Task: estimate the DFT (LDA) result for the (110) face of cubic CaAuBi (4.8 Å slab) (remark: doubtful: it includes the strain energy of another functional's geometry).
Answer: surface energy γ 0.9 J m⁻²

Task: estimate the DFT-r2SCAN result for the (11-20) face of trigonal rubidium sodium iridium chloride Rb2NaIrCl6 (P-3m1) (7.0 Å slab).
Answer: surface energy γ 0.2 J m⁻²

Task: estimate the DFT-PBEsol result for the (110) surface of Co3Cu (P4/mmm) (7.0 Å film).
Answer: surface energy γ 2.6 J m⁻²

Task: estimate the DFT-PBEsol result for the (100) face of orthorhombic niobium tungsten boride NbWB (Cmcm) (9.7 Å slab).
Answer: surface energy γ 4.2 J m⁻²